First-principles data

Task: estimate the r2SCAN+rVV10 result for AlN in the flat-layer P6_3/mmc-type hexagonal structure (planarity imposed), with Ca on 8.33% and Si on 8.33% of cation sites (film constrained in plane to the (0001) net of the wurtzite phase, equibiaxial strain +1%, alloy modeled by one Al40Ca4Si4N48 SQS).
Answer: effective coordination number (ECN) of N 3.5 and average first-shell bond length of N 1.848 Å

Task: estimate the r2SCAN+rVV10 result for zinc blende Al0.75Sc0.25N doped with 2.08% Lu on the cation sites (zero pressure, one Al35Sc12LuN48 SQS).
Answer: effective coordination number (ECN) of N 3.8 and average first-shell bond length of N 1.939 Å

Q: What does r2SCAN+rVV10 give for NaCl-type AlN with 8.33% Ca and 8.33% Zr substitution on the cation sublattice (zero pressure, one Al40Ca4Zr4N48 SQS)?
A: The effective coordination number (ECN) of N is 5.6 and the average first-shell bond length of N is 2.067 Å.

Q: What does r2SCAN+rVV10 give for Ca-doped rocksalt Al0.75Sc0.25N with 12.5% cation substitution and charge-compensating vacancies on 4.17% of the nitrogen sites (zero pressure, one Al30Sc12Ca6N46 SQS)?
A: The effective coordination number (ECN) of N is 5.3 and the average first-shell bond length of N is 2.090 Å.